Computed values

formula & space group & case & theory & result \\
\hline
ZnCd$_{3}$Hg$_{4}$Te$_{8}$ & Cm & - & PBEsol & energy relative to the composition-weighted average of CdHgTe$_{2}$ and ZnHgTe$_{2}$ in their P3m1 forms 0.995 meV/atom \\
AgIn$_{4}$Bi & Pm & lead substituting for indium (site 3 of 4), 25% Pb substitution & r²SCAN & mean density of states in a window of roughly ±0.4 eV centred on E$_{F}$ 0.426 states/eV per atom \\